Calculated properties

Formula  System  Theory  Remark  Log10 of the net rate per site in s⁻¹, ignoring competing reactions (150 °C)  Log10 of the net rate per site in s⁻¹, ignoring competing reactions (250 °C)  Log10 of the net rate per site in s⁻¹, ignoring competing reactions (350 °C)
amorphous HfO2 surface bearing 6.7 OH groups per nm²  reaction O-H* + Hf(MeCp)2Me(OMe) → O-Hf(MeCp)2Me* + MeOH (Hf(MeCp)2Me(OMe) = methoxo(methyl)bis(methylcyclopentadienyl)hafnium) at a full inhibitor layer of trimethoxy(propyl)silane (bound by Si(nPr)(OMe)3 + H* → SiC5H13O2* + CH4O; 2.5 per nm²), cell footprint 1.19 nm², gas pressure set to 10 Pa  transition-state theory on HSE06-D3(BJ)//r2SCAN+rVV10  not checked against measurements; a structure isn't fully relaxed; from a constrained structure, not a true saddle; one patch of a glass that a learned potential made; the final products' energy is unknown; with estimated vibrations  -50.8  -41.9  -35.8